With transition-state theory on rev-vdW-DF2//r2SCAN+rVV10 (no better than guessing on published processes), we obtain for the initial uptake of tetrakis(dimethylamido)hafnium after the inhibitor chlorotrimethylsilane (100 Pa; a full layer wherever it stays) on bare W(110) vs. a-HfO₂ (6.7 OH/nm²) (precursor partial pressure 10 Pa) (remark: this method missed its lab check on sticking probabilities; first steps on ideal surfaces, not a film's selectivity; one patch of a glass that a learned potential made; this approach missed its lab check on selectivity; uptake on HfO2 is rough; uptake on W(110) may be too high) a log10 of the W(110)/HfO₂ uptake rate ratio at 150 °C of -11.2 and a log10 of the W(110)/HfO₂ uptake rate ratio at 250 °C of -11.1.